Calculated properties

| Formula | Symmetry | Case | Theory | Remark | Result | observed |
|---|---|---|---|---|---|---|
| CaCo2P2 | I4/mmm | - | DFT-PBE | - | volume 14.2 Å³/atom | - |
| Cu | - | - | DFT-PBEsol | doubtful | density 9.367 g/cm³ | density 8933 kg/m³ |
| Nb3ReS4Se4 | P3m1 | at 4 GPa | PBE+D3(BJ) | - | density of states within about 0.4 eV of the Fermi level 0.679 states/eV per atom; spin polarisation near the Fermi level 3.42 %; largest spin moment on one atom 0.287 μB | - |
| ZrWSi | P-62m | at 3 GPa | PET-MAD-S 1.6 (machine-learned potential) | - | volume 16.5 Å³/atom | - |